PBEsol gives Ag2I3 (space group R-3c, #167) (at 1.5 GPa) a computed band-gap energy of 0.00 eV.

PET-OMat-S (machine-learned potential) predicts that Si5C3 (space group Cm, #8) (-2.4% biaxial strain in the (001) plane) has an average volume per atom of 12.4 Å³ per atom.

PBEsol predicts that Ti2NbN3 (space group I4/mmm, #139) (+1.2% biaxial strain in the (001) plane) has a density of states within about 0.2 eV of the Fermi energy of 0.433 states/eV per atom, a total energy per atom referenced to zero strain of 6.137 meV per atom and an average in-plane normal stress (+ tensile, − compressive) of 8.307 GPa.

PBEsol predicts that LaAuCdCu (space group F-43m, #216) (at 2 GPa) has a density of states within about 0.2 eV of the Fermi energy of 0.865 states/eV per atom and a Fermi-surface average of vF of 4.609 10⁵ m/s.

GFN1-xTB (tight binding) gives AlB7N8 (space group Fmm2, #42) (at 2 GPa) an average volume per atom of 9.4 Å³ per atom.

PBE gives calcium metaantimonate (space group Fm-3m, #225) (remark: doubtful) a c11 of 363.1 GPa, a νH of 0.231 and a polycrystalline P-wave velocity of 7.553 km/s.

PBE+D3(BJ) gives V2WMoS8 (space group Pmm2, #25) (-0.8% biaxial strain in the (010) plane) a d_max from V to its first coordination shell of 2.357 angstrom.

PBEsol+SOC gives MoPbS4 (space group Cmmm, #65) (remark: doubtful: it includes the strain energy of another functional's geometry) a formation enthalpy of -0.15 eV per atom.

PBEsol predicts that Pb3ZrTi2O9 (space group Pm, #6) (+3.6% biaxial strain in the (001) plane, other dimensions held) (remark: doubtful) has a harmonic average of the effective mass of holes over crystal directions of 0.648 m_e.

PBE gives AgAlSSe (space group R3m, #160) (-1.5% biaxial strain in the (0001) plane) a lattice parameter a of 4.025 angstrom, a c lattice constant of 20.31 angstrom, a ρ_calc of 4.299 g/cm3, a ⟨dNN⟩ of 2.331 angstrom, a shortest bond length from S to its first coordination sphere of 2.155 angstrom and a d_max from S to its first coordination shell of 2.155 angstrom.

SevenNet-0 (machine-learned potential) predicts that Fe3Co2Ni7 (space group P-4m2) (+2.4% biaxial strain in the (001) plane) has an average volume per atom of 11.2 Å³ per atom.

PBEsol predicts that Ga5Al3N8 (space group P3m1) (+0.5% uniaxial strain along [1-100]) has an electron effective mass of 0.23 m_e.

PBE gives Hf2S3O (space group P2_1, #4) (-1.6% biaxial strain in the (100) plane) a computed direct band gap of 1.590 eV.

PBEsol predicts that HfZrTi2O8 (space group Pmm2, #25) has a computed band-gap energy of 2.24 eV.

EAM (force field) gives ordered W0.5Mo0.5 (space group Cmme, #67) (+0.8% biaxial strain in the (001) plane) a minimum optical phonon frequency ω_min at the Γ point (imaginary modes negative) of 103.5 cm^-1.

PBE predicts that a freestanding sheet of Bi2STe2 (remark: doubtful) has a CBM depth below vacuum of 5.04 eV.